Compound, Case, Functional, Remark, Result
magnesium oxide, Pd-on-Mg substitution, HSE06 hybrid DFT, -, "zero-phonon line energy E_ZPL for capture of a hole by the defect with charge -1 4.26 eV; Franck–Condon relaxation energy on hole trapping by the -1 charge state 1.32 eV; average phonon energy for hole capture in charge state -1 73 meV; S (Huang–Rhys, lower bound) for h⁺ capture at q = -1 18.1; crossing-point barrier for nonradiative multiphonon hole capture by the center in charge state -1 1.64 eV; E_em (radiative h⁺ capture, initial charge -1) 2.94 eV"
"AlMe2Cl adsorbed on GaN(0001), with three Cl for every four top Ga atoms", molecularly adsorbed at 0.95 per nm², HSE06-D3//r2SCAN+rVV10, "not checked against measurements; the slab has an unscreened polarization field; counts from the monomer, though the vapour can be largely dimers; at best metastable, as a reacted form is lower in r2SCAN+rVV10; a bond of the surface opens", adsorbate binding energy E_b (more negative = stronger binding) -0.89 eV
gas-phase ligand-exchange reaction AlF3 + SiH2Cl2 → AlClF2 + SiH2ClF, -, transition-state theory with Eckart tunneling on CCSD(T)//ωB97X-D3(BJ), "not checked against measurements; overstated, as the saddle lies below the reactants", base-10 logarithm of the limiting high-pressure rate constant k_∞ in cm³ molecule⁻¹ s⁻¹ at 100 °C -13.4; base-10 logarithm of the limiting high-pressure rate constant k_∞ in cm³ molecule⁻¹ s⁻¹ at 200 °C -13.6; base-10 logarithm of the limiting high-pressure rate constant k_∞ in cm³ molecule⁻¹ s⁻¹ at 300 °C -13.7; base-10 logarithm of the limiting high-pressure rate constant k_∞ in cm³ molecule⁻¹ s⁻¹ at 400 °C -13.7
In–Sb bond cleavage in In(OH)2(H2O)-SbH2 (a cluster model of InSb) by HCl in aqueous solution, "3 extra explicit H2O, [preassociated etchant] = 1 M, via initial coordination of the entering group to the metal", r2SCAN-D4/SMD//B3LYP-D4, "this method missed its lab check; the metal has fewer neighbors than in many solids, so may react far more easily than its film; the metal may hold too few waters; ωB97M-V's barriers on metals are below measured ones", largest free energy barrier at 25 °C measured from the reactants or any preceding minimum 125.5 kJ mol⁻¹; lg(k/s⁻¹) per bond from Eyring theory at 25 °C and c(preassociated etchant) = 1 mol/L -9.2
clean ruthenium (0001) surface, "(cyclopentadienyl)tris(dimethylamido)hafnium adsorbed on a full inhibitor layer of diethyl sulfide (bound by Et2S → C2H5S* + C2H5*; 2.5 per nm²), less one molecule per cell,, slab cell with a surface area of 1.57 nm²", r2SCAN+rVV10, -, "shortest adsorbate–surface C–Ru distance (C of the adsorbate, Ru of the surface) 2.19 Å; precursor Hf height above the top non-hydrogen atom of the undisturbed layer 0.3 Å; net Bader charge of the adsorbed molecule -0.25 e"
Si3Ge (P-4m2) doped with bismuth to 2.5×10²⁰ cm⁻³ (2.08% of the germanium sites), "neutral dopants arranged periodically in an ordered alloy, fixed undoped r2SCAN cell, without spin-orbit interaction", LAK on r2SCAN geometries, the same calculation in HSE06 missed its lab check, calculated Δ(E_C − E_V) of the pristine host with the same density n of jellium-compensated electrons 0.002 eV
dissociation of adsorbed CH3COH into adsorbed CH2COH and H on Rh(111), -, r2SCAN+rVV10//rev-vdW-DF2, not checked against measurements; the slab's lower magnetic state isn't used, ΔE_r (each adsorbed species calculated separately) -0.20 eV
4-layer stack of H-MoTe2 in AbA CaC BcB CbC stacking, "anion positions in capital letters, lowest atomic plane first", HSE06 on r2SCAN+rVV10 geometries, not checked against measurements, calculated E_gap 1.33 eV